First-principles data

gas-phase reaction MoO2Cl2(OH2) → MoO2Cl2 + H2O by ωB97M(2)//PBE0-D3(BJ) (remark: this method missed its lab check) => bond dissociation enthalpy at 298 K 37.3 kJ/mol
stack of α-In2Se3-type In2S3 (fourfold side up), α-In2Se3-type In2S3 (fourfold side up) and α-In2Se3-type In2S3 (fourfold side down) (bottom to top) in AcBbA BaCcB CaAbC stacking, sites lettered from the bottom, anions in capitals by r²SCAN+rVV10 (remark: not checked against measurements; rough, as the gap is nearly or fully closed) => layer-projected weight of the conduction band minimum (CBM) on layer 2 from the bottom 50 %, layer-projected weight of the conduction band minimum (CBM) on layer 3 from the bottom 47 %